DFT results

r2SCAN predicts that La3Y2 intermetallic [R-3m] has a formation energy from the elements of 0.01 eV/atom.
r2SCAN gives MgNbRuGa [F-43m] a formation energy relative to the convex hull of 102 meV/atom, an atomisation energy per atom of 4.63 eV/atom and a theoretical density of 7.81 g/cc.